r2SCAN meta-GGA gives monoclinic Ru2BiPb3 [C2/m] (remark: doubtful: the cell and its end members may not have kept one structure) an alloy formation enthalpy from the Pnnm parent compounds RuBi2 and RuPb2 of 56.71 meV per atom.